Computed values

## gas-phase dissociative electron attachment e⁻ + SnMe2(NH2) → SnMe2⁻ + NH2
CCSD(T)//ωB97X-D3(BJ) results
remark: not checked against measurements
thermochemical onset at 0 K: 1.32 eV

## gas-phase ion-pair formation e⁻ + CuCp(OH) → Cu(OH)⁻ + Cp⁺ + e⁻
B2GP-PLYP-D3(BJ)//ωB97X-D3(BJ) results
remark: not checked against measurements; the double hybrid and the other functionals disagree
thermochemical onset at 0 K: 8.65 eV

## gas-phase dissociative electron attachment e⁻ + InMe2(acac) → InMe2 + acac⁻, acac: acetylacetonato
PBE0-D3(BJ)//ωB97X-D3(BJ) results
remark: not checked against measurements
thermochemical onset at 0 K: 1.29 eV

## gas-phase dipolar dissociation e⁻ + Co(CO)₂(NO)(PH₃) → Co(CO)(NO)(PH₃)⁻ + CO⁺ + e⁻
PBE0-D3(BJ)//ωB97X-D3(BJ) results
remark: not checked against measurements
thermochemical onset at 0 K: 14.38 eV